Crystal	Symmetry	System	Method	Remark	Result
monoclinic hafnium(IV) oxide	P21/c	complex formed by Zr on the Hf site and Lu on the Hf site, charge 0, spin 1/2, about C1 symmetry, nucleus: Lu with 7 O at 2.14 to 2.33 Å, part of the defect, 2.25 Å from the atom with the most spin	PBEsol on HSE06 geometries	-	Voronoi atomic spin population ρ 0.011 electrons
ZB indium monophosphide	-	complex formed by a P antisite on the In site and C on the P site, charge 0, spin 1/2, about Cs symmetry, nucleus: P with 3 In at 2.56 to 2.58 Å and 1 P at 2.60 Å, with the most spin	DD-PBE0 on HSE06 geometries	-	Voronoi atomic spin population ρ 0.231 electrons
cubic Y2O3	Ia-3	Hf on Y's site next to interstitial O, charge 0, spin 1/2, on the Y site with 6 O at a mean 2.28 Å, about C1 symmetry, nucleus: Y with 7 O at 2.24 to 2.49 Å, 2.29 Å from the atom with the most spin	HSE	this charge is never the stable one	Voronoi atomic spin population ρ -0.006 electrons; s-orbital spin population in the atom's PAW sphere -0.002 electrons; p contribution to the site's PAW-sphere spin magnetisation -0.003 electrons; integrated d spin density inside the atomic PAW sphere -0.006 electrons; atomic f spin population ρ_f (PAW sphere) 0.001 electrons
β-trisilicon tetranitride	-	complex formed by Ge on the Si site and C on the Si site, charge -1, spin 1/2, about C1 symmetry, nucleus: Si with 4 N at 1.73 to 1.75 Å, 2.71 Å from the atom with the most spin	r²SCAN on HSE06 geometries	-	Voronoi atomic spin population ρ 0.016 electrons
4H-carborundum	-	complex formed by B on the C site and Al on the Si site, 4H polytype, charge -1, spin 1/2, on the hexagonal site of Si and the quasi-cubic site of C, about Cs symmetry, nucleus: C with 3 Si at 1.85 to 1.86 Å and 1 Al at 1.96 Å, 3.27 Å from the atom with the most spin, mean of 2 alike	r²SCAN on HSE06 geometries	-	Voronoi atomic spin population ρ 0.044 electrons
c-elemental silicon	-	complex formed by a Sn substitutional and an Au substitutional, charge +1, spin 1, about C3v symmetry, nucleus: Si with 4 Si at 2.36 to 2.37 Å, 5.73 Å from the atom with the most spin, mean of 3 alike	HSE	the ground state is unsure	Voronoi atomic spin population ρ 0.023 electrons; s-orbital spin population in the atom's PAW sphere 0.001 electrons; p contribution to the site's PAW-sphere spin magnetisation 0.010 electrons; integrated d spin density inside the atomic PAW sphere 0.001 electrons
cubic gallium monoarsenide	-	complex formed by a missing Ga atom and Se on the As site, charge -1, spin 1/2, about Cs symmetry, nucleus: Se with 3 Ga at 2.48 Å, part of the defect, 3.8 Å from the atom with the most spin	DD-PBE0 on HSE06 geometries	probably depends on the cell's size	Voronoi atomic spin population ρ 0.006 electrons
carbon	Fd-3m	Y substitutional, charge 0, spin 1/2, about Cs symmetry, nucleus: C with 4 C at 1.50 to 1.56 Å, 2.16 Å from the atom with the most spin, mean of 2 alike	r²SCAN on HSE06 geometries	-	Voronoi atomic spin population ρ 0.009 electrons
wurtzite aluminium nitride	-	complex formed by Zr on the Al site and O on the N site, charge -1, spin 1/2, about Cs symmetry, nucleus: O with 3 Al at 1.78 to 1.96 Å and 1 Zr at 2.11 Å, part of the defect, 2.11 Å from the atom with the most spin	r²SCAN on HSE06 geometries	-	Voronoi atomic spin population ρ 0.006 electrons
HfZrO4	Pc	F on O's site next to N on O's site, polar orthorhombic phase, Hf and Zr in alternate (001) planes, charge +1, spin 1/2, on the O site with 1 Hf and 2 Zr at a mean 2.11 Å and the O site with 2 Hf and 1 Zr at a mean 2.11 Å, about C1 symmetry, nucleus: Hf with 1 N at 2.11 Å and 6 O at 2.12 to 2.23 Å, 2.11 Å from the atom with the most spin	HSE	this charge is never the stable one	Voronoi atomic spin population ρ -0.003 electrons; s-orbital spin population in the atom's PAW sphere -0.001 electrons; p contribution to the site's PAW-sphere spin magnetisation -0.001 electrons; integrated d spin density inside the atomic PAW sphere -0.005 electrons
hexagonal La2O3	P-3m1	F on O's site next to Ge on La's site, charge -1, spin 1/2, on the O site with 4 La at a mean 2.39 Å, about C1 symmetry, nucleus: Ge with 2 O at 1.93 to 1.99 Å and 1 La at 3.24 Å, part of the defect and with the most spin	HSE	this charge is never the stable one	Voronoi atomic spin population ρ 0.497 electrons; s-orbital spin population in the atom's PAW sphere -0.002 electrons; p contribution to the site's PAW-sphere spin magnetisation 0.232 electrons; integrated d spin density inside the atomic PAW sphere 0.003 electrons
zinc-blende gallium monophosphide	-	complex formed by a missing Ga atom and N on the P site, charge -1, spin 1, about C3v symmetry, nucleus: P with 4 Ga at 2.36 to 2.37 Å, 3.92 Å from the atom with the most spin, mean of 3 alike	DD-PBE0 on HSE06 geometries	-	Voronoi atomic spin population ρ 0.032 electrons